First-principles data

When an In atom (bonded to 5 O; 3.55 Å from the defect) at interstitial H (charge -1; as H on metal; nearest metals In at 1.9 Å, In at 2.5 Å, In at 2.5 Å, Zn at 2.5 Å and Ga at 2.7 Å) in amorphous multicomponent oxide with In, Ga and Zn cations in a mole ratio of 2:1:3 is calculated with r²SCAN (remark: not checked against measurements; a learned potential made the glass; usually not the lowest form at this charge; without the cell's charged background, about 0.2 eV higher per unit of positive charge; with the core hole its sign may differ), the initial-state In 1s binding-energy shift (relative to its element's mean in the defect-free film) is -0.29 eV and the initial-state In 1s binding-energy shift (relative to the same atom without the defect) is -0.17 eV.

We ran r²SCAN on an In atom (bonded to 6 O; to 5 O without the defect; 3.89 Å from the defect) at an O vacancy holding two H (charge +2; as one H on metal and a hydroxyl; the missing O was bonded to 2 In and 2 Zn; nearest metals In at 1.9 Å, Zn at 2.1 Å, Zn at 2.2 Å, In at 2.6 Å and Zn at 3.7 Å) in amorphous multicomponent oxide with In, Ga and Zn cations in a mole ratio of 5:1:3 (remark: not checked against measurements; a learned potential made the glass; without the cell's charged background, about 0.2 eV higher per unit of positive charge; with the core hole its sign may differ) and found that its initial-state In 1s binding-energy shift (relative to its element's mean in the defect-free film) is 0.28 eV and its initial-state In 1s binding-energy shift (relative to the same atom without the defect) is 0.10 eV.

When an In atom (bonded to 5 O; 2.54 Å from the defect) at interstitial H (charge +1; as a hydroxyl; nearest metals In at 2.5 Å, In at 2.7 Å, Ga at 2.7 Å, In at 2.7 Å and In at 2.9 Å) in amorphous In-Ga mixed oxide with a molar In-to-Ga ratio of 2:1 is calculated with r²SCAN (remark: not checked against measurements; a learned potential made the glass; without the cell's charged background, about 0.2 eV higher per unit of positive charge; with the core hole its sign may differ), the initial-state In 1s binding-energy shift (relative to its element's mean in the defect-free film) is -0.03 eV and the initial-state In 1s binding-energy shift (relative to the same atom without the defect) is 0.40 eV.

When an In atom (bonded to 6 O; 3.60 Å from the defect) at an O vacancy holding one H (charge -1; as H on metal; the missing O was bonded to 4 Zn; nearest metals Zn at 1.6 Å, Zn at 1.6 Å, Zn at 1.8 Å, Zn at 2.1 Å and Zn at 3.3 Å) in amorphous In-Zn mixed oxide with a molar In-to-Zn ratio of 1:2 is calculated with r²SCAN (remark: not checked against measurements; a learned potential made the glass; it may ionize in a larger cell; metals trap two of the electrons, and in HSE06 such forms are almost never as stable as charge +1; without the cell's charged background, about 0.2 eV higher per unit of positive charge; with the core hole its sign may differ), the initial-state In 1s binding-energy shift (relative to its element's mean in the defect-free film) is 0.09 eV and the initial-state In 1s binding-energy shift (relative to the same atom without the defect) is 0.04 eV.

When an In atom (bonded to 6 O; 3.76 Å from the defect) at an O vacancy with one H 3.9 Å away (charge -1; as H on metal; the missing O was bonded to 2 Ga and 1 Zn; the metals nearest to the vacant site are Ga at 1.3 Å, Ga at 2.1 Å, In at 2.1 Å, Ga at 3.3 Å and Ga at 3.4 Å) in amorphous multicomponent oxide with In, Ga and Zn cations in a mole ratio of 1:2:1 is calculated with r²SCAN (remark: not checked against measurements; a learned potential made the glass; metals trap two of the electrons, and in HSE06 such forms are almost never as stable as charge +1; without the cell's charged background, about 0.2 eV higher per unit of positive charge; with the core hole its sign may differ), the initial-state In 1s binding-energy shift (relative to its element's mean in the defect-free film) is -0.08 eV and the initial-state In 1s binding-energy shift (relative to the same atom without the defect) is -0.03 eV.

We ran r²SCAN on an In atom (bonded to 6 O; 3.80 Å from the defect) at interstitial H (charge -1; as H on metal; nearest metals Zn at 1.6 Å, Zn at 2.2 Å, Zn at 2.7 Å, In at 2.8 Å and Zn at 3.0 Å) in amorphous In-Zn mixed oxide with a molar In-to-Zn ratio of 2:1 (remark: not checked against measurements; a learned potential made the glass; usually not the lowest form at this charge; includes a lasting rearrangement of the glass; without the cell's charged background, about 0.2 eV higher per unit of positive charge; with the core hole its sign may differ) and found that its initial-state In 1s binding-energy shift (relative to its element's mean in the defect-free film) is -0.06 eV and its initial-state In 1s binding-energy shift (relative to the same atom without the defect) is 0.02 eV.

When an In atom (bonded to 6 O; 3.19 Å from the defect) at an O vacancy with one H 3.9 Å away (charge +1; as H on metal; the missing O was bonded to 1 In and 3 Zn; the metals nearest to the vacant site are Zn at 2.0 Å, Zn at 2.1 Å, Zn at 2.4 Å, In at 2.5 Å and In at 3.0 Å) in amorphous multicomponent oxide with In, Ga and Zn cations in a mole ratio of 3:1:1 is calculated with r²SCAN (remark: not checked against measurements; a learned potential made the glass; without the cell's charged background, about 0.2 eV higher per unit of positive charge; with the core hole its sign may differ), the initial-state In 1s binding-energy shift (relative to its element's mean in the defect-free film) is 0.17 eV and the initial-state In 1s binding-energy shift (relative to the same atom without the defect) is 0.01 eV.

When an In atom (bonded to 6 O; 3.86 Å from the defect) at an O vacancy holding one H (charge +1; as H on metal; the missing O was bonded to 2 Ga and 1 Zn; nearest metals Ga at 1.7 Å, Zn at 2.1 Å, Ga at 2.8 Å, Zn at 2.9 Å and In at 3.4 Å) in amorphous multicomponent oxide with In, Ga and Zn cations in a mole ratio of 2:1:2 is calculated with r²SCAN (remark: not checked against measurements; a learned potential made the glass; includes a lasting rearrangement of the glass; without the cell's charged background, about 0.2 eV higher per unit of positive charge; with the core hole its sign may differ), the initial-state In 1s binding-energy shift (relative to its element's mean in the defect-free film) is -0.31 eV and the initial-state In 1s binding-energy shift (relative to the same atom without the defect) is 0.07 eV.